formula & system & theory & remark & optical permittivity perpendicular to c & optical permittivity along c \\
\hline
wurtzite GaN with Zn on 4.17% of the cation sites and Sn on 4.17% of the cation sites & stress-free, one quasi-random Ga44Zn2Sn2N48 cell & DFT (r2SCAN) & the same calculation in r2SCAN+rVV10 missed its lab check & 5.52 & 5.69 \\